Simulation summary

The reaction Mo(NtBu)2(NMe2)2 → Mo(NtBu)(NMe2)2* + NtBu* (Mo(NtBu)2(NMe2)2 = bis(tert-butylimido)bis(dimethylamido)molybdenum) at a full inhibitor layer of acetylacetone (enol) (bound by Hacac → C5H7O2* + ½ H2; 2.7 per nm²), less one molecule per cell, on clean W(110) (1.48 nm² supercell, gas pressure 10 Pa) was studied in transition-state theory on optB88-vdW//r2SCAN+rVV10 (remark: not checked against measurements; the inhibitors move aside, over an unknown barrier; the product can fall back, so it assumes a further step that takes 1 s; with estimated vibrations), where its log10 of the site-normalised net rate (s⁻¹) at 150 °C, parallel reactions not considered equals -22.8, its log10 of the site-normalised net rate (s⁻¹) at 250 °C, parallel reactions not considered equals -22.2 and its log10 of the site-normalised net rate (s⁻¹) at 350 °C, parallel reactions not considered equals -21.8.
The reaction Mo(NtBu)2(NMe2)2 → Mo(NtBu)2(NMe2)* + NMe2* (Mo(NtBu)2(NMe2)2 = bis(tert-butylimido)bis(dimethylamido)molybdenum) at a full inhibitor layer of aniline (bound by aniline → C6H6N* + ½ H2; 4.5 per nm²) on clean TiN(100) (1.78 nm² supercell, gas pressure 10 Pa) was studied in transition-state theory on optB88-vdW//r2SCAN+rVV10 (remark: not checked against measurements; from a constrained structure, not a true saddle; its electronic state is in doubt; the final products' energy is unknown; with estimated vibrations), where its log10 of the site-normalised net rate (s⁻¹) at 150 °C, parallel reactions not considered equals -61.9, its log10 of the site-normalised net rate (s⁻¹) at 250 °C, parallel reactions not considered equals -51.5 and its log10 of the site-normalised net rate (s⁻¹) at 350 °C, parallel reactions not considered equals -44.4.